DFT results

We ran DFT (r2SCAN) on Ga₂TeSe₄ [I4/m] and found that its E_f is -0.51 eV/atom.
We ran hybrid DFT (HSE06) on Ga₂SiS [I-42d] and found that its E_f is -0.32 eV/atom.
We ran r2SCAN+SOC on the Ba-Sn-Bi compound Ba₂SnBi₂ [Immm] and found that its E_f is -0.85 eV/atom.
We ran hybrid DFT (HSE06) on the Zr-Cu-Ga compound ZrCuGa [Pnma] (remark: doubtful: it includes the strain energy of another functional's geometry) and found that its E_f is -0.49 eV/atom.
We ran hybrid DFT (HSE06) on V2WSi5Ge [C2] and found that its E_f is -0.39 eV/atom.
When Nb3Au2 [I4/mmm] is calculated with hybrid DFT (HSE06) (remark: doubtful: it includes the strain energy of another functional's geometry), the E_f is -0.19 eV/atom.
We ran PET-OMAD-S (machine-learned potential) on the Ru-Rh compound Ru₄Rh₅ [I4/mmm] and found that its E_f is 0.04 eV/atom.
When ordered Sr₀.₂₅Ca₀.₇₅Pd [P4/mmm] is calculated with DFT (PBEsol), the E_f is -0.56 eV/atom.
We ran BLYP on lanthanum zinc silicide (LaZnSi) [P6₃/mmc] (remark: doubtful: it includes the strain energy of another functional's geometry) and found that its E_f is -0.54 eV/atom.
When niobium mononitride [I4₁md] is calculated with DFT (LDA) (remark: doubtful: it includes the strain energy of another functional's geometry), the E_f is -1.54 eV/atom. Experimentally, NbN (phase not stated) has a formation enthalpy of -235.1 kJ/mol (298 K).
When silver antimonide (Ag₃Sb) [P6₃/mmc] is calculated with hybrid DFT (HSE06) (remark: doubtful: it includes the strain energy of another functional's geometry), the E_f is -0.01 eV/atom. As measured, Ag3Sb (phase not stated) has a formation enthalpy of -23 kJ/mol (298 K).
When ruthenium bismuth oxide (Ru₂BiO₆) [P-31m] is calculated with DFT (r2SCAN), the E_f is -1.10 eV/atom.
When the Ba-Ca-Mg compound BaCa₂Mg [P4mm] is calculated with optPBE-vdW (remark: doubtful: it includes the strain energy of another functional's geometry), the E_f is -0.03 eV/atom.
We ran DFT (r2SCAN) on ordered ZnSi₀.₅Ge₀.₅As₂ [Ama2] and found that its E_f is -0.22 eV/atom.
When the W-Cr compound WCr₄ [I4/m] is calculated with DFT (LDA) (remark: doubtful: it includes the strain energy of another functional's geometry), the E_f is 0.09 eV/atom.
When lutetium scandium silver oxide (LuScAg₄O₈) [I-4] is calculated with DFT (PBEsol), the E_f is -1.36 eV/atom.